Calculated properties

compound; space group; case; functional; result
Ag2Co8Ni; C2/m; -; PET-OMat-S (machine-learned potential); lowest zone-center optical phonon frequency (negative if imaginary) 107.6 1/cm
RuRh8; I4/mmm; biaxially strained by -2% in the (001) plane; GFN1-xTB (tight binding); average volume per atom 13.9 Å³ per atom
FePd3Ag; Cmcm; -; DFT (PBEsol); lowest zone-center optical phonon frequency (negative if imaginary) 91.58 1/cm
C2Cl4N3P; Cmcm; biaxially strained by +1.5% in the (010) plane; HSE06+D3; "cell parameter a 7.399 angstrom; cell length b 12.75 angstrom; lattice parameter c 8.898 angstrom; theoretical density 1.891 g/cc; nearest-neighbor distance averaged over all atoms 1.553 angstrom; shortest bond length from C to its first coordination sphere 1.306 angstrom"